Computed values

Formula & Symmetry & Functional & Hull distance [meV atom⁻¹] & E$_{coh}$ [eV atom⁻¹] & Mass density [g/cm^3] \\
\hline
Na4Ca2SiP4 & Cc & r²SCAN & 0.0 & 3.27 & 2.15 \\